Simulation summary

## inward diffusion of H at the Mo(111) surface, the most weakly bound atom of an adsorbed layer of 15.5 H atoms/nm² (8 per cell), with the others left on the surface, from its most stable site up to 2.15 Å deep to that 2.15 to 4.3 Å deep, no tunneling
r2SCAN+rVV10 + harmonic transition-state theory on rescaled rev-vdW-DF2 geometries and vibrations results
remark: not checked against measurements; the saddle leads to a state with another adatom moved
lg(k/s⁻¹) at 200 °C: 9.5
lg(k/s⁻¹) at 300 °C: 10.2
lg(k/s⁻¹) at 400 °C: 10.6

## inward diffusion of N at the Nb(110) surface, 1.6 N atoms/nm², from its most stable site on the surface to that up to 2.15 Å deep
r2SCAN+rVV10 + harmonic transition-state theory on rescaled rev-vdW-DF2 geometries and vibrations results
remark: the same calculation in rev-vdW-DF2 missed its lab check
lg(k/s⁻¹) at 200 °C: -0.7
lg(k/s⁻¹) at 300 °C: 1.7
lg(k/s⁻¹) at 400 °C: 3.4

## outward H diffusion at stepped Rh(211), without tunnelling corrections, from the most favourable site 2.15–4.3 Å deep to the most favourable one in the first 2.15 Å below the surface, 1.4 H atoms/nm²
r2SCAN+rVV10 + harmonic transition-state theory on rescaled rev-vdW-DF2 geometries and vibrations results
remark: the same calculation in rev-vdW-DF2 missed its lab check; the slab may have a lower magnetic state
lg(k/s⁻¹) at 200 °C: 7.3
lg(k/s⁻¹) at 300 °C: 8.3
lg(k/s⁻¹) at 400 °C: 8.9

## inward migration of N at the mixed Si/Ti-terminated (131) surface of C54-TiSi2, axes a < b < c, the most weakly bound atom of an adsorbed layer of 5.4 N atoms/nm² (4 per cell), with the others left on the surface, from its most stable site up to 2.15 Å deep to that 2.15 to 4.3 Å deep
BEEF-vdW + harmonic transition-state theory on rescaled rev-vdW-DF2 geometries and vibrations results
remark: not checked against measurements; metastable, as a structure with a displaced host atom lies lower
lg(k/s⁻¹) at 200 °C: -8.7
lg(k/s⁻¹) at 300 °C: -4.9
lg(k/s⁻¹) at 400 °C: -2.2

## diffusion of subsurface F toward the Co/Si-terminated CoSi2(110) surface, F coverage 9.9 nm⁻² (8 per cell), least strongly bound atom, lowest-energy site at depth 2.15–4.3 Å → lowest-energy subsurface site at depth ≤ 2.15 Å, others stay on the surface
rev-vdW-DF2 + harmonic transition-state theory results
remark: not checked against measurements; the shallow and deep sites lie at nearly one depth; the layer reconstructs the surface, and other reconstructions may be lower; a host atom moved far off its site
lg(k/s⁻¹) at 200 °C: 5.0
lg(k/s⁻¹) at 300 °C: 6.3
lg(k/s⁻¹) at 400 °C: 7.3

## inward hopping of H at the Ru (10-11) facet, without tunnelling corrections, from the most favourable site in the first 2.15 Å below the surface to the most favourable one 2.15–4.3 Å deep, 1.5 H atoms/nm²
rev-vdW-DF2 + harmonic transition-state theory results
remark: this method missed its lab check
lg(k/s⁻¹) at 200 °C: 8.5
lg(k/s⁻¹) at 300 °C: 9.3
lg(k/s⁻¹) at 400 °C: 9.8

## glassy Zr2Al2O7, reaction Al-O + H2 → Al-H + H-O of one molecule with one Al-O bond, attack at Al with 5 O nearest neighbors, breaking a typical 1.83 Å bond to O, which has 2 Al and 1 Zr neighbors and bond angles of 105° and 152° with that bond
transition-state theory on r2SCAN+rVV10 results
remark: not checked against measurements; a learned potential made the glass; other bonds change too; the search is unsure in glasses with a metal; no tunnelling or back reaction
common logarithm of the rate constant in s⁻¹ at T = 400 °C, given a molecule neighboring the bond: 1.5
log10 of the reaction rate per bond in s⁻¹ at 400 °C, in equilibrium with the gas at 1 bar: -9.7
common logarithm of the rate constant in s⁻¹ at T = 900 °C, given a molecule neighboring the bond: 5.9
log10 of the reaction rate per bond in s⁻¹ at 900 °C, in equilibrium with the gas at 1 bar: -2.9

## inward diffusion of C at the Si-terminated MnP-type RhSi(011) surface, axes b < a < c, 1.3 C atoms/nm², from its most stable site up to 2.15 Å deep to that 2.15 to 4.3 Å deep
rev-vdW-DF2 + harmonic transition-state theory results
remark: not checked against measurements
lg(k/s⁻¹) at 200 °C: 1.2
lg(k/s⁻¹) at 300 °C: 3.4
lg(k/s⁻¹) at 400 °C: 4.9

## glassy TiSi2O6, reaction Si-O + NH3 → Si-NH2 + H-O of one molecule with one Si-O bond, for one representative 1.61 Å Si–O bond, attacked Si coordinated by 4 O, leaving O by 2 Si, Si–O–Si angle 134°
transition-state theory on r2SCAN+rVV10 results
remark: not checked against measurements; a learned potential made the glass; other bonds change too; the search is unsure in glasses with a metal; includes the molecule's move from another atom, where it may react more easily; the attacked bond doesn't fully break; no tunnelling or back reaction
common logarithm of the rate constant in s⁻¹ at T = 400 °C, given a molecule neighboring the bond: -7.3
common logarithm of the rate constant in s⁻¹ at T = 900 °C, given a molecule neighboring the bond: 1.4

## O migration toward the Sc-terminated (010) face of ScSi from below, c < a < b, 10.3 O nm⁻² adsorbed layer with 6 atoms per cell, most weakly bound atom from its lowest-energy site at depth 2.15 to 4.3 Å to its lowest-energy site at depth 0 to 2.15 Å, other atoms of the layer left on the surface
rev-vdW-DF2 + harmonic transition-state theory results
remark: not checked against measurements; a whole plane shifted sideways, so it may depend on the slab's size; the saddle leads to a state with a displaced host atom
lg(k/s⁻¹) at 200 °C: 3.0
lg(k/s⁻¹) at 300 °C: 4.7
lg(k/s⁻¹) at 400 °C: 5.9

## glassy La2Si2O7, reaction La-O + CH3OH → La-OCH3 + H-O of one molecule with one La-O bond, for cleavage of one typical La–O bond of length 2.64 Å, La center bound to 8 O, departing O bound to 1 Si and 3 La, angles at O of 94°, 98° and 113° to the bond
transition-state theory on r2SCAN+rVV10 results
remark: not checked against measurements; a learned potential made the glass; other bonds change too; may be several orders of magnitude too high; the search is unsure in glasses with a metal; no tunnelling or back reaction
common logarithm of the rate constant in s⁻¹ at T = 25 °C, given a molecule neighboring the bond: -5.9
log10 of the reaction rate per bond in s⁻¹ at 25 °C, in equilibrium with the gas at 1 bar: -29.1

## BSG (Si30B8O72, B:Si = 4:15), reaction B-O + H2 → B-H + H-O of one molecule with one B-O bond, at one B–O–B linkage of 130°, 1.38 Å breaking bond selected for a low-energy final state, target B bonded to 3 O, leaving O to 2 B
transition-state theory on r2SCAN+rVV10 results
remark: not checked against measurements; the glass is a bond-switching model; may be several orders of magnitude too high; no tunnelling or back reaction
common logarithm of the rate constant in s⁻¹ at T = 25 °C, given a molecule neighboring the bond: -25.0
log10 of the reaction rate per bond in s⁻¹ at 25 °C, in equilibrium with the gas at 1 bar: -26.4

## Cl in-diffusion at Al/Ru-terminated RuAl(110), 1.3 Cl atoms/nm², from the most stable surface site to the most stable site 2.15–4.3 Å below the surface
r2SCAN+rVV10 + harmonic transition-state theory on rescaled rev-vdW-DF2 geometries and vibrations results
remark: not checked against measurements; the slab may have a lower magnetic state; the saddle leads to a state with a displaced host atom
lg(k/s⁻¹) at 200 °C: -65.1
lg(k/s⁻¹) at 300 °C: -51.7
lg(k/s⁻¹) at 400 °C: -42.2

## glassy InGaZnO4, reaction Ga-O + CH3OH → Ga-OCH3 + H-O of one molecule with one Ga-O bond, attack on Ga with 5 O ligands, at one bond of length 1.91 Å selected for a low TS, leaving O attached to 2 Ga and 1 In at 104° and 105° relative to the bond
transition-state theory on r2SCAN+rVV10 results
remark: not checked against measurements; a learned potential made the glass; other bonds change too; may be several orders of magnitude too high; the search is unsure in glasses with a metal; includes the molecule's move from another atom, where it may react more easily; rough, as the saddle's unstable mode wasn't resolved; no tunnelling or back reaction
common logarithm of the rate constant in s⁻¹ at T = 25 °C, given a molecule neighboring the bond: 10.5

## glassy WO3, reaction W-O + H2O → W-OH + H-O of one molecule with one W-O bond, for one representative 1.94 Å W–O bond, attacked W coordinated by 6 O, leaving O by 2 W, W–O–W angle 121°
transition-state theory on r2SCAN+rVV10 results
remark: not checked against measurements; a learned potential made the glass; other bonds change too; its cells are open ones, with large voids; may be several orders of magnitude too high; the search is unsure in glasses with a metal; the highest of 2 saddles; includes the molecule's move from another atom, where it may react more easily; rough, as the saddle's unstable mode wasn't resolved; a higher saddle may lie on the way; no tunnelling or back reaction
common logarithm of the rate constant in s⁻¹ at T = 25 °C, given a molecule neighboring the bond: -13.0

## outward diffusion of H at the Si-terminated TaSi2(10-12) surface, the most weakly bound atom of an adsorbed layer of 9.8 H atoms/nm² (10 per cell), with the others left on the surface, from its most stable site up to 2.15 Å deep to that on the surface, no tunneling
RPBE + harmonic transition-state theory on rescaled rev-vdW-DF2 geometries and vibrations results
remark: not checked against measurements; metastable, as a structure with another adatom moved lies lower
lg(k/s⁻¹) at 200 °C: 10.9
lg(k/s⁻¹) at 300 °C: 11.3
lg(k/s⁻¹) at 400 °C: 11.6

## F in-diffusion at the Si-terminated (10-11) surface of hexagonal MoSi2, most weakly bound F adatom at a coverage of 5.6 atoms/nm² (4 per cell), the rest remaining adsorbed, from its most stable surface site to its most stable subsurface site within 2.15 Å of the surface
r2SCAN+rVV10 + harmonic transition-state theory on rescaled rev-vdW-DF2 geometries and vibrations results
remark: not checked against measurements; rough, as the saddle is mainly a motion of other atoms; the saddle leads to a state with another adatom moved
lg(k/s⁻¹) at 200 °C: -42.1
lg(k/s⁻¹) at 300 °C: -32.6
lg(k/s⁻¹) at 400 °C: -25.9

## amorphous silicon oxycarbide with 9% C and no H (modelled as Si42C10O64), reaction Si-C + HBr → Si-Br + H-C of one molecule with one Si-C bond, at one 1.97 Å bond picked for a low transition state, with the attacked Si bonded to 2 O and 2 C, and the leaving C to 4 Si at angles of 84°, 104° and 129° to the bond
transition-state theory on r2SCAN+rVV10 results
remark: not checked against measurements; the glass is a bond-switching model; may be several orders of magnitude too high; no tunnelling or back reaction
common logarithm of the rate constant in s⁻¹ at T = 25 °C, given a molecule neighboring the bond: -10.1
log10 of the reaction rate per bond in s⁻¹ at 25 °C, in equilibrium with the gas at 1 bar: -13.5

## inward diffusion of O at the TiN(100) surface, the most weakly bound atom of an adsorbed layer of 5.6 O atoms/nm² (4 per cell), with the others left on the surface, from its most stable site on the surface to that up to 2.15 Å deep
r2SCAN+rVV10 + harmonic transition-state theory on rescaled rev-vdW-DF2 geometries and vibrations results
remark: not checked against measurements; metastable, as a structure with a displaced host atom lies lower; a lower route may have been missed
lg(k/s⁻¹) at 200 °C: -19.8
lg(k/s⁻¹) at 300 °C: -14.2
lg(k/s⁻¹) at 400 °C: -10.3

## diffusion of subsurface F toward the Si/Ti-terminated Ti5Si3(0001) surface, θ_F = 2.1 nm⁻², IS: lowest subsurface minimum at depth ≤ 2.15 Å, FS: lowest on-surface minimum
r2SCAN+rVV10 + harmonic transition-state theory on rescaled rev-vdW-DF2 geometries and vibrations results
remark: not checked against measurements; the slab may have a lower magnetic state; not fully relaxed
lg(k/s⁻¹) at 200 °C: 6.5
lg(k/s⁻¹) at 300 °C: 7.5
lg(k/s⁻¹) at 400 °C: 8.2